Simulation summary

Within r2SCAN, Pt_Pb in lead zirconium titanium oxide (Pb2ZrTiO6) (R3m, rhombohedral) (Wyckoff 3a site, 9-fold coordinated by O, mean neighbour distance 2.77 Å) is found to have a Bader charge of the Pt atom in charge state +4 of 1.26 e, a Bader charge of the Pt atom in charge state +3 of 1.10 e, a Bader charge of the Pt atom in charge state +2 of 0.96 e and a Bader charge of the Pt atom in charge state 0 of 0.76 e. Within PBEsol on HSE06 geometries, Co_Ti in antiferrodistortive SrTiO3 (charge -1, spin 2, about C1 symmetry, nucleus: O with 1 Ti at 1.87 Å, 1 Co at 2.02 Å and 2 Sr at 2.66 to 2.67 Å, 2.02 Å from the atom with the most spin) (remark: the ground state is unsure; some of the distortion may be the host's own) is found to have an isotropic ¹⁷O hyperfine constant A_iso of -14.0 MHz, an axial component of the ¹⁷O hyperfine tensor, (A∥ − A_iso)/2 of -2.25 MHz, a quadrupolar coupling constant χ of oxygen-17 of -1.27 MHz and an atomic spin population (Voronoi partitioning) of 0.132 electrons. Within HSE06, the (H_i–In_Hf) defect complex in monoclinic HfO2 (total spin moment of 1 μB in the +1 charge state and 0 μB in the 0 charge state) is found to have a total mass-weighted distortion ΔQ (+1/0) of 3.20 amu^½ Å and a largest atomic displacement between the +1 and 0 charge states of 0.26 angstrom. Within r²SCAN on r²SCAN+rVV10 geometries, an I atom (bonded to Hf) of intact adsorbed HfI4 on clean Ge(100)-p(2×2) with buckled dimers (adsorbate coverage of 0.78 per nm²) (remark: less sure, as electrons probably drifted into a level that the hole pulls down; a charge-transfer final state, so the main line may lie higher) is found to have a Bader charge of I with the core hole (hole charge included) of 0.11 e and a Bader electron gain ΔN of the adsorbate in response to core ionization (overestimates the transferred charge) of 0.45. The O atom (of those within 4 Å) whose 1s level changes most at an O vacancy holding one H (charge -1; with two electrons trapped on metals) in amorphous In-Ga-Zn oxide (In:Ga:Zn = 2:1:2) was studied in r2SCAN (remark: such values missed their lab check; a learned potential made the glass; most sites may ionize in a larger cell; some sites aren't minima in HSE06; some sites include a lasting rearrangement of the glass; most sites are probably less stable than at charge +1), where its mean magnitude of the ¹⁷O quadrupolar coupling constant C_Q over the 3 sites coordinated by 1 In and 2 Zn equals 3.51 MHz and its mean magnitude of the ¹⁷O quadrupolar coupling constant C_Q over the 3 sites coordinated by 1 In and 3 Zn equals 3.00 MHz. Hf on Ga's site next to Mg on Ga's site in beta-Ga2O3 (C2/m) (in its lowest form at each charge) was studied in HSE06 (remark: the supercell may bias an open shell's anisotropy; not checked against measurements), where its (+1/0) charge transition level above the VBM at -1.5% hydrostatic volume change equals 0.472 eV, its (+1/0) charge transition level above the VBM at +1.5% hydrostatic volume change equals 0.512 eV, its thermodynamic transition level ε(+1/0) relative to the valence band maximum under -2% biaxial strain in the (001) plane equals 0.463 eV, its thermodynamic transition level ε(+1/0) relative to the valence band maximum under +2% biaxial strain in the (001) plane equals 0.416 eV, its (+1/0) charge transition level above the VBM at -1% strain under uniaxial stress along [100] equals 0.493 eV and its (+1/0) charge transition level above the VBM at +1% strain under uniaxial stress along [100] equals 0.488 eV. Within r2SCAN, the (O_i–Nb_Zr) defect complex in m-ZrO2 (defect charge of -1) is found to have a Zr Bader charge (one atom, 2.6 Å from the defect center) of 2.66 e, a Zr Bader charge (one atom, 2.7 Å from the defect center) of 2.66 e, an O Bader charge (one atom, 3.1 Å from the defect center) of -1.37 e, an average Bader charge of 2 O atoms 3.2 Å from the defect center of -1.34 e, an average Bader charge of 2 O atoms 3.3 Å from the defect center of -1.33 e and an average Bader charge of 2 O atoms 3.5 Å from the defect center of -1.29 e. A Ga atom (bonded to 4 O; 3.84 Å from the defect) at an O vacancy (charge 0; the missing O was bonded to 3 Ga; nearest metals Ga at 1.5 Å, In at 2.2 Å, Ga at 2.8 Å, Ga at 2.9 Å and Ga at 3.4 Å) in amorphous indium gallium oxide with an atomic In:Ga ratio of 1:2 was studied in LAK on r²SCAN geometries (remark: such values missed their lab check; a learned potential made the glass), where its nuclear quadrupole coupling constant C_Q of ⁷¹Ga equals 17.0 MHz. the elementary step PH3* + * → PH2* + H* on NiAl(100) with Al termination was studied in r²SCAN+rVV10//rev-vdW-DF2 (remark: the same calculation in rev-vdW-DF2 missed its lab check), where its ETS − EIS, with the adsorbed reactant as initial state equals 0.41 eV and its Ea,app (from the gas-phase reactant) equals -0.56 eV. The band of the Si-B stretch of BH2 bonded to Si and Sn (one mode per cell) at the reacting site after the step BH3(g) → BH2* + H* (at the two atoms of one dimer (bare Si and bare Sn)) on pristine Si(001)(2×1) (2.4 nm² supercell) was studied in rev-vdW-DF2 (remark: the product may have lower forms), where its average length of the bonds undergoing the stretching vibration equals 2.079 angstrom. Within HSE06, an O vacancy near the interface of amorphous La2O3 on amorphous HfO2 (4.9 Å into the amorphous La2O3 from interface 1, at a site bonded to 4 La, Fermi level at the VBM of amorphous La2O3, against O2 molecules) (remark: one site in one model; not converged with the cell's size; not checked against measurements) is found to have an E_form(q = +1) of 1.96 eV. the reaction TiCpCl3* → Ti(cyclo[CCHCHCHCH])Cl3* + H* on Al-terminated Al3Ti(110) precovered with 8.6 Cl per nm² (1.4 nm² cell) was studied in r²SCAN+rVV10//rev-vdW-DF2 (remark: the same calculation in rev-vdW-DF2 missed its lab check on clean surfaces' barriers; the surface itself rearranges; the layer rearranges into a higher form than its reference, and a lower one may exist; may include a further rebuilding of the surface; the layer is metastable), where its Ea,app (from the gas-phase reactant) equals 1.54 eV. Ti on Al's site next to Y on Al's site in wurtzite AlN (P63mc) (charge -1, spin 1, about Cs symmetry) was studied in PBEsol on HSE06 geometries, where its total aluminum spin population equals 0.27 electrons, its total nitrogen spin population equals 0.32 electrons, its total titanium spin population equals 1.31 electrons and its total yttrium spin population equals 0.09 electrons. Interstitial C in NbSi2 (P6222) (most stable site, C next to 4 Si) was studied in r2SCAN (remark: rough, from a coarse k-mesh), where its V_rel equals 3.6 Å3. Within r²SCAN+rVV10, the etch step (*CH2)Si(CH3)3 + HF(g) → *CH3 + SiF(CH3)3(g) (HF breaking the last Si-C back bond) on α-cristobalite SiO2(101) at a single-silanol coverage of 4.9 groups/nm² (1.63 nm² supercell) (remark: this method missed its lab check on barriers) is found to have a forward barrier from the adsorbed state of 1.36 eV, a transition state energy ETS referenced to the free reactants of 0.69 eV and a backward barrier from the surface-bound products of 2.60 eV. Within r²SCAN ΔSCF on r²SCAN+rVV10 geometries, a surface Ir atom (bonded to 9 Ir, and to C of the adsorbate; 0.1 Å above the adsorbate-free surface's top heavy atom; one of 3 alike) beside intact adsorbed Ir(acac)3 on clean Ir(111) surface (adsorbate coverage of 0.63 per nm²) (remark: its lab check passed, but had no case like this) is found to have an Ir 4f7/2 binding energy (referenced to the Fermi level, calibrated to one measured line) of 60.42 eV, an Ir 4f7/2 binding energy shift relative to the substrate peak of -0.39 eV, an Ir 4f7/2 CLS in the initial-state approximation, relative to the substrate peak of -0.52 eV and a final-state contribution to the Ir 4f7/2 core-level shift relative to the substrate peak of 0.13 eV.